DFT results

tetragonal Nb4Ir5Zn (space group P4/mmm, no. 123), (101) surface plane, film 8.5 angstroms in thickness | DFT (r2SCAN) | surface formation energy 2.82 J m⁻²
tetragonal KMnCl3 (space group P4/mbm, no. 127), (100) surface plane, film 10.3 angstroms in thickness | BLYP (remark: not the ground state; doubtful: it includes the strain energy of another functional's geometry) | surface formation energy 0.10 J m⁻²
hexagonal ZrCu2Sn (space group P6_3/mmc, no. 194), (10-10) surface plane, film 3.7 angstroms in thickness | MACE-MPA-0 (machine-learned potential) | surface formation energy 1.50 J m⁻²
Hf2AlC MAX phase (space group P6_3/mmc, no. 194), (10-10) surface plane, film 11.2 angstroms in thickness | hybrid DFT (HSE06) (remark: doubtful: it includes the strain energy of another functional's geometry) | surface formation energy 2.64 J m⁻²
monoclinic Mg2GaAl2 (space group P2/m, no. 10), (001) surface plane, film 20.7 angstroms in thickness | MS-B86bl | surface formation energy 0.94 J m⁻²
LaScPd2Ga2 (space group P-3m1), (10-10) surface, 11.5 Å film | DFT (PBEsol) | surface formation energy 1.64 J m⁻²
orthorhombic Ti3Ta (space group Imm2, no. 44), (100) surface plane, film 7.0 angstroms in thickness | r2SCAN+D3(BJ)-ATM+SOC (remark: doubtful: it includes the strain energy of another functional's geometry) | surface formation energy 2.47 J m⁻²
tetragonal Ba2Au (space group I4/mcm, no. 140), (100) surface plane, film 11.8 angstroms in thickness | DFT (r2SCAN) | surface formation energy 0.26 J m⁻²
hexagonal BaAu5 (space group P6/mmm, no. 191), (10-10) surface plane, film 12.0 angstroms in thickness | r2SCAN+rVV10 (remark: doubtful: it includes the strain energy of another functional's geometry) | surface formation energy 1.22 J m⁻²
Y3PtPd2Sn3 (space group P-62m), (10-10) surface, 6.4 Å film | DFT (PBEsol) | surface formation energy 1.43 J m⁻²
hexagonal LaH3O3, (0001) surface plane, film 7.6 angstroms in thickness | PET-OMat-S (machine-learned potential) | surface formation energy 0.47 J m⁻²
monoclinic Ca4PdIn (space group C2/c, no. 15), (001) surface plane, film 11.2 angstroms in thickness | rev-vdW-DF2 (remark: doubtful: it includes the strain energy of another functional's geometry) | surface formation energy 0.72 J m⁻²
monoclinic GaAlBAs3 (space group Cm, no. 8), (010) surface plane, film 9.4 angstroms in thickness | WC (remark: doubtful: it includes the strain energy of another functional's geometry) | surface formation energy 0.75 J m⁻²
W4C3 (space group R-3m), (11-20) surface, 4.5 Å film | DFT (PBEsol) | surface formation energy 2.86 J m⁻²
BaPtAuBi2 (space group P21/m), (100) surface, 10.0 Å film | BLYP (remark: doubtful: it includes the strain energy of another functional's geometry) | surface formation energy 0.21 J m⁻²
InSn3Se4 (space group P4/mmm), (110) surface, 5.9 Å film | HSE03 (remark: doubtful: it includes the strain energy of another functional's geometry) | surface formation energy 0.09 J m⁻²